Simulation summary

Within r²SCAN+rVV10, La8PtAs3Te4 (R-3m) is found to have a states at Fermi level with spin-orbit coupling of 0.41 per eV per atom. Within r²SCAN+rVV10, triclinic C$_{22}$H$_{20}$N$_2$O$_3$ (P1) is found to have an electrons per atom (filled shells, N 2p) of 2.5 and a band centre from the valence band top (filled shells, N 2p) of -6.71 eV.